DFT results

Calculations on a bismuth-on-germanium substitution in GeO4Si [Cmmm] (sublattice concentration 1/4) with GGA-PBEsol yield a theoretical max. energy gap near EF of 0.889 eV and a theoretical energy of the lowest unoccupied state relative to the highest occupied state of 0.000 eV. Calculations on a neutral Cs vacancy (site 2 of 2) in Cs6AuCuO2 [P-6m2] (30-atom cell) with HSE06 (remark: doubtful) yield a theoretical max. energy gap near EF of 1.771 eV.